{"compound": "sapphire (Al2O3)", "system": "Au(i), charge 0, spin 1/2, about C1 symmetry, nucleus: O with 3 Al at 1.82 to 1.95 Å and 1 Au at 2.23 Å, 2.23 Å from the atom with the most spin", "method": "DD-PBE0 on HSE06 geometries", "remark": "this charge is never the stable one", "isotropic ¹⁷O hyperfine coupling a [MHz]": -111, "axial ¹⁷O hyperfine coupling b (A∥ = a + 2b) [MHz]": -25.4, "quadrupole coupling eQVzz/h of ¹⁷O [MHz]": 1.75, "net spin on the atom (in its Voronoi cell) [electrons]": 0.146}
{"compound": "monoclinic HfO2", "space_group": "P2_1/c, No. 14", "system": "Rh(i), charge 0, spin 1/2, about C1 symmetry, nucleus: O with 3 Hf at 2.09 to 2.15 Å and 1 Rh at 2.17 Å, 2.17 Å from the atom with the most spin", "method": "r2SCAN on HSE06 geometries", "remark": "this charge is never the stable one; in a test radical the isotropic part was over 25% off the all-electron value", "isotropic ¹⁷O hyperfine coupling a [MHz]": -34.6, "axial ¹⁷O hyperfine coupling b (A∥ = a + 2b) [MHz]": -9.53}
{"compound": "monoclinic ZrO2", "space_group": "P21/c", "system": "Al on Zr's site next to interstitial F, charge -1, spin 1/2, about C1 symmetry, nucleus: O with 3 Zr at 2.05 to 2.11 Å, 4.6 Å from the atom with the most spin", "method": "DD-PBE0 on HSE06 geometries", "remark": "this charge is never the stable one", "isotropic ¹⁷O hyperfine coupling a [MHz]": -4.31, "axial ¹⁷O hyperfine coupling b (A∥ = a + 2b) [MHz]": -3.13, "quadrupole coupling eQVzz/h of ¹⁷O [MHz]": -0.79, "net spin on the atom (in its Voronoi cell) [electrons]": 0.018}
{"compound": "periclase (MgO)", "system": "B(Mg)-Na(Mg) associate, charge +1, spin 1/2, about C1 symmetry, nucleus: O with 4 Mg at 2.02 to 2.15 Å and 1 Na at 2.27 Å, with the most spin", "method": "PBEsol on HSE06 geometries", "isotropic ¹⁷O hyperfine coupling a [MHz]": -17.0, "axial ¹⁷O hyperfine coupling b (A∥ = a + 2b) [MHz]": -73.2, "quadrupole coupling eQVzz/h of ¹⁷O [MHz]": -8.92, "net spin on the atom (in its Voronoi cell) [electrons]": 0.498}